{"compound": "Ag2Tl2AsCl", "space_group": "Pmn21", "system": "-2% uniaxial strain along [001]", "method": "DFT-PBE", "DOS within ~0.4 eV of EF [states/eV per atom]": 0.137, "strain energy Es [meV per atom]": 0.557, "applied uniaxial stress (σ > 0 for tension) [GPa]": -0.434}
{"compound": "Sn2CGe", "space_group": "P3m1", "method": "revPBE", "DOS within ~0.4 eV of EF [states/eV per atom]": 0.183}
{"compound": "TaNb₂WO₈", "space_group": "P1̄", "system": "-3% strain along the [010] axis, no transverse cell relaxation", "method": "DFT-PBEsol", "DOS within ~0.4 eV of EF [states/eV per atom]": 0.407, "strain energy Es [meV per atom]": 13.59, "applied uniaxial stress (σ > 0 for tension) [GPa]": -13.29}
{"compound": "NbVW₂", "space_group": "Cm", "method": "DFT (LDA)", "DOS within ~0.4 eV of EF [states/eV per atom]": 0.780}
{"compound": "Ti3C2Ge", "space_group": "P63/mmc", "system": "-1% uniaxial strain along [1-100]", "method": "DFT-PBEsol", "DOS within ~0.4 eV of EF [states/eV per atom]": 0.306, "strain energy Es [meV per atom]": 1.543, "applied uniaxial stress (σ > 0 for tension) [GPa]": -3.435}
{"compound": "TaRuCN", "space_group": "P6̄", "method": "DFT-r2SCAN", "DOS within ~0.4 eV of EF [states/eV per atom]": 0.538}
{"compound": "Ti₃VS₅Se₃", "space_group": "P3m1", "system": "at the lattice parameters of Mo₃VS₅Se₃", "method": "PBE+D3(BJ)", "DOS within ~0.4 eV of EF [states/eV per atom]": 0.493, "spin polarization near EF [%]": -1.49, "largest atomic spin magnetic moment [Bohr magnetons]": 0.734}
{"compound": "ordered Sn₀.₇₅Si₁.₂₅GeC", "space_group": "P3m1", "system": "under 5 GPa pressure", "method": "WC", "DOS within ~0.4 eV of EF [states/eV per atom]": 0.167}
{"compound": "TiV₃O₈", "space_group": "P2/m", "system": "under 5 GPa pressure", "method": "DFT-PBEsol", "DOS within ~0.4 eV of EF [states/eV per atom]": 0.469, "spin polarization near EF [%]": 75.82, "largest atomic spin magnetic moment [Bohr magnetons]": 1.098}
{"compound": "MoVSe₄", "space_group": "Pc", "system": "at the lattice parameters of ZrVSe₄", "method": "DFT-PBEsol", "DOS within ~0.4 eV of EF [states/eV per atom]": 0.756, "spin polarization near EF [%]": 28.59, "largest atomic spin magnetic moment [Bohr magnetons]": 1.408}
{"compound": "PbSi2Ge3", "space_group": "C222", "system": "+1.5% biaxial strain in the (010) plane", "method": "DFT-PBE", "DOS within ~0.4 eV of EF [states/eV per atom]": 0.094, "strain energy Es [meV per atom]": 3.302, "mean in-plane normal stress in the tension-positive convention [GPa]": 1.405}
{"compound": "Mo3ReS8", "space_group": "Pmm2", "system": "-1% biaxial strain in the (010) plane", "method": "PBE+D3(BJ)", "DOS within ~0.4 eV of EF [states/eV per atom]": 0.232, "strain energy Es [meV per atom]": 2.519, "mean in-plane normal stress in the tension-positive convention [GPa]": -2.435}